Calculated properties

[HSE06] α-quartz SiO2 (P3221), Ga on Si's site next to interstitial Li (remark: Ga_Si–Li_i(-2) can rearrange into a lower defect; the host may rearrange around Ga_Si–Li_i(-2); some electrons of Ga_Si–Li_i(-2) may be the host's own; Ga_Si–Li_i can rearrange into a lower defect; the host may rearrange around Li_i(-1)): pair binding energy (energy cost of separating the pair) for Ga_{Si}^-1 + Li_{i}^-1 -> (Ga_{Si}-Li_{i})^-2 = 0.07 eV
[r2SCAN+rVV10] (20-1) Sn2InBi3Se8 surface (C2/m), top layer half a layer of Bi, then Sn: surface relaxation Δz of the outer Bi atoms (relative to the slab center, outward positive) = -0.19 angstrom
[r2SCAN+U] VMn2F6 (P4_2/mnm), neutral missing F atom (Va_{F}), Wyck. 4f, frac. coords [0.3, 0.3, 0], F-rich regime: change in total magnetization = 1 μB
[r2SCAN+rVV10 with HSE06 band edges] SiS2 (P21/c), S vacancy, site 4e at 0.25 0.14 0.49: FWHM at 300 K of the luminescence from hole capture by a centre of charge -1 = 0.51 eV
[HSE06] monoclinic zirconium oxide, Hf-Y pair (HfZr–YZr) (remark: the host may rearrange around Y_Zr(+1)): pair binding energy (energy cost of separating the pair) for Fermi level at the host's own trapped hole's level = 0.01 eV
[r2SCAN with HSE06 band edges] KGeH3 (germylpotassium) (P2_1/m), missing Ge atom (VGe): (+2/0) thermodynamic transition level above the valence band edge = 1.14 eV, (+2/0) thermodynamic transition level below the conduction band edge = 1.97 eV
[r2SCAN+rVV10 with HSE06 band edges] BaGaAlTe4 (P4/nbm), La on Ba's site, in the growth that favours it most: E_f(q = +1, E_F = E_VBM) = -0.72 eV, E_f(q = 0, E_F = E_VBM) = 0.91 eV
[r²SCAN] SrMgF4 (strontium magnesium tetrafluoride) (Cmc2_1), (100)-oriented surface, top layer SrMgF4, then SrMgF4: surface relaxation Δz of the outer F atoms (relative to the slab center, outward positive) = 0.04 angstrom, surface relaxation Δz of the outer Sr atoms (relative to the slab center, outward positive) = -0.16 angstrom, surface relaxation Δz of the outer Mg atoms (relative to the slab center, outward positive) = -0.07 angstrom
[r²SCAN] (001) NiZrSi surface (Pnma), top layer Zr, then Si: tensile surface stress τ averaged over in-plane directions = 2.6 N/m
[HSE06] fluorite calcium difluoride, La-Na pair (LaCa–NaCa): pair binding energy (energy cost of separating the pair) for Fermi level at the host's own trapped hole's level = -0.07 eV, pair binding energy (energy cost of separating the pair) for E_F = E_v + E_g/2 = 0.59 eV, pair binding energy (energy cost of separating the pair) for neutral pair from neutral constituents = 8.00 eV
[r2SCAN+rVV10] SrTe2F10 (C2/c): cell volume per atom = 14 Å3/atom
[DD-RSH-CAM] ordered TiRhSb0.5As0.5 (Pm), missing Ti atom (VTi), site 1b, x/a = 0.63, y/b = 0.5, z/c = 0.88 (remark: further charges may be stable): (+2/+1) thermodynamic transition level above the valence band edge = 0.18 eV, (+2/+1) thermodynamic transition level below the conduction band edge = 1.18 eV, (+1/0) thermodynamic transition level above the valence band edge = 0.25 eV, (+1/0) thermodynamic transition level below the conduction band edge = 1.11 eV, (0/-2) thermodynamic transition level above the valence band edge = 0.33 eV, (0/-2) thermodynamic transition level below the conduction band edge = 1.02 eV